Computed values

Crystal, Symmetry, Functional, Remark, Hole conductivity effective mass (directional harmonic mean) [m₀]
CaAg2SiS3Se, #1, r²SCAN, -, 0.393
Rb3LuBr4Cl2, #2, r²SCAN, doubtful, 5.326
Mg2Pb3S5, #166, rev-vdW-DF2, -, 0.248
BiSbO4, #88, r²SCAN, -, 1.426
Ca4AsTe2Cl, #139, r²SCAN, -, 0.743
KCuCl2, #122, r²SCAN, -, 2.121
LuNbO4, Pban, MVS, doubtful, 1.900
GaPO2S2, #1, WC, -, 1.035